(101) face of alpha-cristobalite SiO2 carrying 4.9 hydroxyls per square nanometre as single silanols, surface O atom (bonded to Si, and to Sn of the adsorbate; 0.1 Å above the adsorbate-free surface's top heavy atom) beside the adsorbed product of the step O-H* + Sn(NMe2)4 → O-Sn(NMe2)3* + HNMe2, coverage = 0.61/nm2
functional: r2SCAN+rVV10
remark: the product may have lower forms
bond length O-Si: 1.60 Å
bond length O-Sn (to the adsorbate): 1.95 Å

β-Si3N4, nearest-neighbor Si_N–O_N pair, C1 geometry, q = -1
functional: HSE06 at r2SCAN's lattice
bond length O-Si (the shortest at the defect): 1.595 Å

zinc blende SiGe, O_i, ordered alloy, charge state 0, Cs symmetry
functional: RPBE at r2SCAN's lattice
bond length O-Si (at the defect, 64-site cell, one k-point): 1.627 Å

OH-covered 4H-SiC (0001) face (one OH per topmost silicon atom), surface O atom (bonded to Si, and to Hf of the adsorbate; 0.1 Å above the adsorbate-free surface's top heavy atom) beside reacted Hf(NMe2)4 (turned into C8H25HfN4 (with H from the slab, on O)), coverage = 1.02/nm2
functional: r2SCAN+rVV10
remark: an idealized termination; other products may be lower
bond length O-Si: 1.63 Å
bond length O-Hf (to the adsorbate): 2.15 Å

OH- and H-passivated Si(100)-2×1 (one of each per dimer, OH lining one side of the row and H the other), surface O atom (bonded to Si, and to Hf of the adsorbate; level with the adsorbate-free surface's top heavy atom) beside the adsorbed product of the step O-H* + Hf(NEtMe)4 → O-Hf(NEtMe)3* + HNEtMe, coverage = 0.85/nm2
functional: r2SCAN+rVV10
remark: the product may have lower forms
bond length O-Si: 1.64 Å
bond length O-Hf (to the adsorbate): 1.96 Å